DFT results

MgZr3 (space group P-6m2, No. 187) / EAM (force field) / shear modulus (Hill average): 31.90 GPa / Young's modulus (Hill average): 85.84 GPa / elastic constant C11: 131.7 GPa / elastic constant C12: 81.81 GPa / elastic constant C13: 58.24 GPa / elastic constant C33: 173.5 GPa
Be2Ge2P3Bi (space group C2, No. 5) / GGA-PBEsol (remark: without LO-TO splitting) / top optical phonon: 597 cm⁻¹
Li2SiSe3 (space group Imm2) / HSE / energy of formation: -0.96 eV per atom
NiAgC4N4 (space group Cmcm, No. 63) / r2SCAN+D3(BJ) (remark: without LO-TO splitting) / top optical phonon: 2263 cm⁻¹
Nb6RuAlC4 (space group P-6m2) / r²SCAN / resistivity from phonons at 300 K (in the basal plane): 68.47 μΩ cm / resistivity from phonons at 300 K (along c): 146.9 μΩ cm / electron-phonon coupling constant λ: 0.794 / electrons' mean free path at 300 K: 2.988 nm
Sn8PbSi (space group I-4, No. 82), on the lattice of Sn8GeSi / r²SCAN / lowest optical phonon at the zone centre (negative if imaginary): 44.53 cm⁻¹
MgCdSi2SbP3 (space group P1) / HSE (remark: doubtful: it includes the strain energy of another functional's geometry) / energy of mixing from MgCdSi2P4 and MgCdSi2Sb4 in the I-4 structure: 34.63 meV/atom
ordered Ga0.4Al0.6N (space group R3m, No. 160) / GGA-PBEsol / energy of formation: -1.10 eV per atom
Ga2Se5 (space group C2/m, No. 12) / LDA / hole mass (harmonic mean over directions): 0.679 m_e
La2NiInC (space group P4/mmm, No. 123) / PET-OMat-S (machine-learned potential) / shear modulus (Hill average): 21.61 GPa / Young's modulus (Hill average): 59.23 GPa / elastic constant C11: 123.3 GPa / elastic constant C12: 36.19 GPa / elastic constant C13: 48.01 GPa / elastic constant C33: 196.7 GPa
CuAlSeTe (space group Cc, No. 9) / r²SCAN / energy of formation: -0.57 eV per atom
PbSi4C (space group Imm2, No. 44), -3.6% uniaxial strain along [010], other dimensions held / r2SCAN+SOC (remark: doubtful) / energy relative to the unstrained cell: 14.03 meV/atom